With r2SCAN, we obtain for the Si dangling bond with one Ge and two O back-bonds close to the interface between a SiO₂ overlayer and Ge(001) (1.1 Å into the amorphous SiO2 from interface 2, total charge +1, reaction: Si-H → bare Si + H in a nearby bond) (remark: one path at one site in one model; a route with other bond changes is lower; more than one step, with one saddle converged; the same calculation in HSE06 missed its lab check) an ETS (ref. neutral passivated site + h⁺ at the Ge VBM) of 2.57 eV.